Calculated properties

| formula | space group | case | theory | remark | result |
|---|---|---|---|---|---|
| ferroelectric orthorhombic HfO2 | - | W(Hf), in its lowest form at each charge | DFT-r2SCAN | the supercell may bias an open shell's anisotropy; not checked against measurements | rate of change of formation energy with (001) in-plane biaxial tensile strain at charge 0 45 meV/%; dE_f/dε (uniaxial stress ∥ [100], tensile ε > 0, q = 0) 20 meV/% |
| α-quartz SiO2 | P3221 | Fe on Si's site, in its lowest form at each charge | HSEsol | the supercell may bias an open shell's anisotropy; not checked against measurements | ∂E^f/∂ε_biax, (001) plane, tensile ε > 0, q = +1, EF = VBM 21 meV/%; rate of change of the formation energy with uniaxial-stress tensile strain along [100], q = +1, Fermi energy at the valence band edge, lowest value over orientations 7 meV/%; max ∂E_form/∂ε for [100] uniaxial stress, tension positive, maximum taken over orientations, charge state q = +1, εF = VBM 14 meV/% |
| beta-Ga2O3 | C2/m | W(Ga), in its lowest form at each charge | DD-r2SCAN | the supercell may bias an open shell's anisotropy; not checked against measurements | ∂E^f/∂ε_biax, (001) plane, tensile ε > 0, q = +1, EF = VBM -99 meV/%; strain coefficient of the formation energy for uniaxial stress along [100], tension positive, charge state q = +1, EF = VBM -7 meV/% |
| m-ZrO2 | - | Ru(Zr), in its lowest form at each charge | DD-r2SCAN | the supercell may bias an open shell's anisotropy; not checked against measurements | rate of change of formation energy with (001) in-plane biaxial tensile strain at charge 0 118 meV/%; dE_f/dε (uniaxial stress ∥ [100], tensile ε > 0, q = 0) 11 meV/% |
| hexagonal La2O3 | P-3m1 | Fe on La's site, in its lowest form at each charge | DFT-HSE06 | the supercell may bias an open shell's anisotropy; not checked against measurements | ∂E^f/∂ε_biax, (001) plane, tensile ε > 0, q = +2, EF = VBM 154 meV/%; rate of change of the formation energy with uniaxial-stress tensile strain along [100], q = +2, Fermi energy at the valence band edge, lowest value over orientations 7 meV/%; max ∂E_form/∂ε for [100] uniaxial stress, tension positive, maximum taken over orientations, charge state q = +2, εF = VBM 60 meV/% |
| hafnium zirconium oxide HfZrO4 | Pc | W(Hf), an ordered alloy, in its lowest form at each charge | DD-r2SCAN | the supercell may bias an open shell's anisotropy; not checked against measurements | ∂E^f/∂ε_biax, (001) plane, tensile ε > 0, q = +1, EF = VBM 85 meV/%; strain coefficient of the formation energy for uniaxial stress along [100], tension positive, charge state q = +1, EF = VBM 2 meV/% |
| bixbyite In2O3 | - | V(O)-V(O) associate, in its lowest form at each charge | DFT-HSE06 | the pair may not be bound; not checked against measurements | lower bound over defect orientations of the formation energy change per unit tensile biaxial strain in the (001) plane, charge +4, Fermi level at VBM -122 meV/%; upper bound over defect orientations of the formation energy change per unit tensile biaxial strain in the (001) plane, charge +4, Fermi level at VBM -108 meV/%; rate of change of the formation energy with uniaxial-stress tensile strain along [110], q = +4, Fermi energy at the valence band edge, lowest value over orientations -85 meV/%; max ∂E_form/∂ε for [110] uniaxial stress, tension positive, maximum taken over orientations, charge state q = +4, εF = VBM 3 meV/% |
| alpha-Al2O3 | R-3c | F on O's site next to a vacancy of Al, in its lowest form at each charge | DD-r2SCAN | the supercell may bias an open shell's anisotropy; not checked against measurements | rate of change of formation energy with (001) in-plane biaxial tensile strain at charge 0 -72 meV/%; strain sensitivity of the defect formation energy under [100] uniaxial tensile stress, signed minimum over orientations (q = 0) -37 meV/%; dE_f/dε for uniaxial stress ∥ [100] (ε > 0 in tension, q = 0, max. over orientations) -11 meV/% |
| zircon-type HfSiO4 | - | Ti(Hf), in its lowest form at each charge | DFT-HSE06 | the supercell may bias an open shell's anisotropy; not checked against measurements | ∂E^f/∂ε_biax, (001) plane, tensile ε > 0, q = -2, EF = VBM -96 meV/%; rate of change of the formation energy with uniaxial-stress tensile strain along [100], q = -2, Fermi energy at the valence band edge, lowest value over orientations -62 meV/%; max ∂E_form/∂ε for [100] uniaxial stress, tension positive, maximum taken over orientations, charge state q = -2, εF = VBM -29 meV/% |
| indium gallium zinc oxide InGaZnO4 | P2/m | Al(Ga)-N(O) associate, with its cations ordered, in its lowest form at each charge | DD-r2SCAN | the pair may not be bound; the supercell may bias an open shell's anisotropy; not checked against measurements | rate of change of formation energy with (001) in-plane biaxial tensile strain at charge 0 15 meV/%; dE_f/dε (uniaxial stress ∥ [100], tensile ε > 0, q = 0) 9 meV/% |
| β-Si3N4 | - | Hg(Si), in its lowest form at each charge | DFT-HSE06 | the supercell may bias an open shell's anisotropy; not checked against measurements | rate of change of formation energy with (001) in-plane biaxial tensile strain at charge 0 -373 meV/%; strain sensitivity of the defect formation energy under [100] uniaxial tensile stress, signed minimum over orientations (q = 0) -197 meV/%; dE_f/dε for uniaxial stress ∥ [100] (ε > 0 in tension, q = 0, max. over orientations) -19 meV/% |
| magnesium oxide MgO | Fm-3m | F(O)-N(O) associate, in its lowest form at each charge | DFT-r2SCAN | the pair may not be bound; the supercell may bias an open shell's anisotropy; not checked against measurements | lower bound over defect orientations of the formation energy change per unit tensile biaxial strain in the (001) plane, charge +2, Fermi level at VBM -115 meV/%; upper bound over defect orientations of the formation energy change per unit tensile biaxial strain in the (001) plane, charge +2, Fermi level at VBM -97 meV/%; rate of change of the formation energy with uniaxial-stress tensile strain along [110], q = +2, Fermi energy at the valence band edge, lowest value over orientations -73 meV/%; max ∂E_form/∂ε for [110] uniaxial stress, tension positive, maximum taken over orientations, charge state q = +2, εF = VBM -19 meV/% |